Computed values

WTiSe3Te (P3m1) by rVV10 => lattice constant a 3.462 Å, lattice constant c 26.78 Å, density 7.122 g/cm³, mean distance to the nearest neighbour 2.639 Å
tetragonal Zn2Co3V (P4/mmm) by LDA (remark: doubtful: it includes the strain energy of another functional's geometry) => energy of formation -0.2 eV per atom
tetragonal Sn2Ru2LaY (P4mm) by mBEEF => density of states within about 0.2 eV of the Fermi level 0.648 states/eV per atom
trigonal SrBa2S3 (P-3m1) by PBEsol => bulk modulus 48 GPa